Simulation summary

LAK on r2SCAN geometries gives a Ga atom (bonded to 4 O at 1.79 to 1.90 Å) in a-InGaZnO (In:Ga:Zn = 3:2:1) (defect-free, melt-quenched sample 7) (remark: such values missed their lab check; a learned potential made the glass) a quadrupole coupling C_Q of ⁷¹Ga of -26.0 MHz.